a regular N atom (as a self-trapping site) near the interface of SiO2 on Si3N4, 3.1 Å into the amorphous Si3N4 from interface 1, at a site bonded to 3 Si | TASK (remark: one site in one model; the glass itself may hold the carrier; the same calculation in HSE06 missed its lab check) | thermodynamic transition level ε(-1/-2) relative to the valence band maximum of amorphous Si3N4 3.78 eV